DFT results

Crystal; System; Theory; Wiberg bond order of the V–O(carboxyl) bond; Wiberg bond index (WBI) for V–N(amine); Wiberg index of the vanadium–oxo bond; V–O(H2O) WBI
[VO2(C2H4NO2)(H2O)] dissolved in water; "distorted trigonal bipyramidal, singlet, ligand bound by 1 amine N and 1 carboxyl O; ligand, in any protonation state: glycinate"; ωB97M-V/SMD//B3LYP-D4 with no outer waters; 0.43; 0.43; 1.85; 0.31